Calculations on P42/mnm GeO2(100) on I213 Hg3S2Cl2(100) with r²SCAN+rVV10 with HSE06 band edges yield a VBM of the film relative to the substrate of -1.44 eV and a CBM of the film relative to the substrate of -0.76 eV.
With a dielectric-dependent hybrid + spin-orbit coupling, we obtain for the BaSn$_{0.25}$Zr$_{0.75}$O$_{3}$/BaSnO$_{3}$ heterojunction, pseudomorphic on BaSnO$_{3}$(001) a VBM of the first layer relative to the second layer of 0.049 eV, a calculated band gap E$_{g}$ of the first layer of 5.684 eV and a calculated band gap E$_{g}$ of the second layer of 3.031 eV.
Calculations on a stack of two CrPS$_{4}$ monolayers with r²SCAN+rVV10 (remark: this method failed a lab check: work of separation) yield a separation energy per unit area of 0.257 J/m².
Calculations on ScGe$_{2}$(010) (Cmcm)/Cu$_{3}$TaS$_{4}$(100) (P$\bar{4}$3m) with r²SCAN+rVV10 with HSE06 band edges (remark: this method failed a lab check: a barrier's change between two metals on one substrate) yield a Φ$_{Bn}$ of 0.44 eV and a Φ$_{Bp}$ of 2.40 eV.
With r2SCAN, we obtain for interstitial Cl at the CoSi$_{2}$(001)/Si$_{0.5}$Ge$_{0.5}$(001) interface (1.62×10¹⁴ atoms/cm²) (remark: a lone dopant may differ; an idealized interface; this method failed its lab check) an n-type SBH of 0.35 eV and a hole Schottky barrier height of 0.25 eV.
With r²SCAN+rVV10, we obtain for the Nb$_{2}$O$_{5}$(100) (C2/c)/WN(0001) (P$\bar{6}$m2) interface (remark: it rests on a soft mode; this method missed its lab check) a film's out-of-plane static permittivity of 39.8.
Calculations on F-43m AlSb(110) on Pnma CaSnO3(100) with r²SCAN+rVV10 with HSE06 band edges yield a VBM of the film relative to the substrate of 2.49 eV and a CBM of the film relative to the substrate of -0.17 eV.
Calculations on CuAlSe$_{2}$(101) (I$\bar{4}$2d)/ZnSiAs$_{2}$(101) (I$\bar{4}$2d), coincidence cell 2 with r²SCAN+rVV10 (remark: this method missed its lab check) yield a VBM of the film relative to the substrate of -0.55 eV and a CBM of the film relative to the substrate of -0.35 eV.
Calculations on a stack of two Pb$_{2}$Bi$_{2}$Se$_{5}$ monolayers with r²SCAN+rVV10 (remark: this method failed a lab check: work of separation) yield a separation energy per unit area of 0.303 J/m².
With r²SCAN+rVV10, we obtain for the HoS(100) (Fm$\bar{3}$m)/Ag$_{2}$SO$_{4}$(011) (Fddd) interface a shortest film–substrate distance of 2.10 angstrom and an interfacial dipole of -2.02 eV.
With r²SCAN with HSE06 band edges, we obtain for a Lu$_{3}$Si$_{5}$ contact on InP(110) (remark: this method failed a lab check: a barrier's change between two contacts on one III–V crystal; this method failed a lab check: a barrier's change between two nitrides or other such compounds on Si or Ge) a Φ$_{Bn}$ of 0.01 eV and a Φ$_{Bp}$ of 1.33 eV.
Calculations on the NiSb$_{2}$(101) (Pnnm)/BaZnOS(110) (Cmcm) interface with r²SCAN+rVV10 yield a shortest film–substrate distance of 2.00 angstrom and an interfacial dipole of 0.42 eV.
Calculations on F-43m CdS(110) on I-42d CuAlTe2(110), fit 4 with r²SCAN+rVV10 with dielectric-dependent hybrid r²SCAN band edges (remark: this method missed its lab check) yield a VBM of the film relative to the substrate of -1.59 eV and a CBM of the film relative to the substrate of -1.22 eV.
Calculations on the CaPtO$_{3}$(110) (Cmcm)/La$_{2}$Zr$_{2}$O$_{7}$(110) (Fd$\bar{3}$m) interface with r²SCAN+rVV10 yield a work of separation per unit area of 1.46 J/m², a shortest film–substrate distance of 2.07 angstrom and an interfacial dipole of 0.64 eV.
Calculations on CdSe(110) (F$\bar{4}$3m)/ZrO$_{2}$(100) (P4$_{2}$/nmc) with r²SCAN+rVV10 with HSE06 band edges yield a VBM of the film relative to the substrate of 2.49 eV and a CBM of the film relative to the substrate of -1.81 eV.
With r²SCAN+rVV10, we obtain for Fddd TiGe2(010) on Fm-3m PtIn2(111) a work of separation per unit area of 1.58 J/m², a shortest film–substrate distance of 2.49 angstrom and a contact potential difference Φ(film) − Φ(substrate) of 0.34 eV.
With r²SCAN+rVV10 with HSE06 band edges, we obtain for PbO(100) (Pbcm)/Ba$_{2}$ZrO$_{4}$(110) (I4/mmm) a VBM of the film relative to the substrate of 1.03 eV and a CBM of the film relative to the substrate of -0.68 eV.
With HSE06 + spin-orbit coupling, we obtain for the Mg$_{0.875}$Hg$_{0.125}$S/Ga$_{0.8125}$In$_{0.1875}$P heterojunction, pseudomorphic on GaAs(110) a VBM of the first layer relative to the second layer of -1.680 eV, a calculated band gap E$_{g}$ of the first layer of 3.422 eV and a calculated band gap E$_{g}$ of the second layer of 1.911 eV.
Calculations on YScO3/SrSnO3 on YScO3(001) with a dielectric-dependent hybrid + spin-orbit coupling (remark: this method failed a lab check: barrier for electrons) yield a CBM of the second layer relative to the first layer of -3.032 eV.
Calculations on Zr$_{3}$Pd/a-Al$_{2}$O$_{3}$ with r²SCAN with HSE06 band edges (remark: a learned potential made the glass; doubtful) yield a Φ$_{Bp}$ of 4.501 eV.
With r²SCAN+rVV10, we obtain for the AuSn(10$\bar{1}$1) (P6$_{3}$/mmc)/SrSe(100) (Fm$\bar{3}$m) interface a shortest film–substrate distance of 2.70 angstrom and an interfacial dipole of 1.29 eV.
Calculations on I41md NbAs(101) on P63mc BeO(11-20) with r²SCAN+rVV10 with HSE06 band edges (remark: this method failed a lab check: a barrier's change between two metals on one substrate) yield a Φ$_{Bn}$ of 4.99 eV and a Φ$_{Bp}$ of 4.61 eV.
Calculations on Ni3Sn on amorphous ZrO2 with r2SCAN (remark: a learned potential made the glass) yield a separated-electrode WF of 4.329 eV and a rigid work of separation of 0.805 J/m².
With r²SCAN+rVV10 with HSE06 band edges, we obtain for NdMg$_{2}$(110) (Fd$\bar{3}$m)/HfO$_{2}$(110) (Pca2$_{1}$) (remark: this method failed a lab check: a barrier's change between two metals on one substrate; 4f levels left out) a Φ$_{Bn}$ of 1.40 eV and a Φ$_{Bp}$ of 4.64 eV.
With r²SCAN+rVV10, we obtain for the HfMo$_{2}$(110) (Fd$\bar{3}$m)/Cu$_{6}$Sn$_{5}$(001) (C2/c) interface a work of separation per unit area of 3.55 J/m², a shortest film–substrate distance of 2.58 angstrom and a contact potential difference Φ(film) − Φ(substrate) of -0.34 eV.
With r²SCAN+rVV10, we obtain for the Ga$_{7}$Te$_{10}$(01$\bar{1}$2) (R32)/K$_{2}$PdCl$_{4}$(201) (P4/mmm) interface a work of separation per unit area of 0.38 J/m², a shortest film–substrate distance of 2.36 angstrom and an interfacial dipole of 0.56 eV.
Calculations on the HfB$_{2}$(10$\bar{1}$1) (P6/mmm)/TbAsO$_{4}$(110) (I4$_{1}$/amd) interface with r²SCAN+rVV10 (remark: this method failed a lab check: work of separation) yield a work of separation per unit area of 2.08 J/m².
With r2SCAN, we obtain for Se in Mo at 750 K a ΔG$_{seg}$ at grain boundaries of -1.430 eV, a lowest site segregation energy ΔE$_{seg}$ of -1.948 eV and a ΔV per solute atom of -0.673 Å3.
Calculations on the LaLuO$_{3}$(100) (Pnma)/NiAl(110) (Pm$\bar{3}$m) interface with r²SCAN+rVV10 (remark: this method missed its lab check) yield a static dielectric constant κ of the film's parent bulk crystal perpendicular to the interface of 25.0 and an ion-clamped dielectric constant of the film's bulk crystal perpendicular to the film plane of 4.44.
With r²SCAN+rVV10 with HSE06 band edges, we obtain for Se(10$\bar{1}$0) (P3$_{1}$21)/InP(111)B (F$\bar{4}$3m) a VBM of the film relative to the substrate of -0.27 eV and a CBM of the film relative to the substrate of -0.08 eV.
Calculations on RuAl(110) on ScN(001) (rock salt structure) with r²SCAN+rVV10 (remark: this method failed its lab check) yield an interface separation energy of 1.74 J/m², a work of adhesion (capped at twice the metal surface energy) of 1.74 J/m² and a contact angle θ of 111 deg.
With r2SCAN, we obtain for crystalline Hf$_{3}$Nb/a-HfO$_{2}$ (remark: a learned potential made the glass) a separated-electrode WF of 3.979 eV and a rigid work of separation of 3.965 J/m².